Computed values

At the SevenNet-l3i5 (machine-learned potential) level, tetragonal Gd2NClI2 in P-4m2 shows a formation energy of -1.2 eV per atom.
According to GGA-PBE, orthorhombic Ba2OCl2 in Cmmm has a formation energy of -2.5 eV per atom.
According to GGA-PBEsol, trigonal BiIn2Au2 in P3m1 has a formation energy of 0.0 eV per atom.
At the DFT-LDA level, orthorhombic ordered TaW0.5Mo0.5Al6 in Pmmm (remark: doubtful: it includes the strain energy of another functional's geometry) shows a formation energy of -0.3 eV per atom.
At the DFT-LDA level, rhombohedral Hg2AsI in R3m (remark: doubtful: it includes the strain energy of another functional's geometry) shows a formation energy of -0.1 eV per atom.
At the PBE+U level, hexagonal SnPb3Gd5 in P63/mcm shows a formation energy of -0.6 eV per atom.
According to GGA-PBEsol, In2GaAlSb4 in Cm has a formation energy of -0.1 eV per atom.
At the DFT-LDA level, Co2SSe in P4mm (remark: doubtful: it includes the strain energy of another functional's geometry) shows a formation energy of -0.5 eV per atom.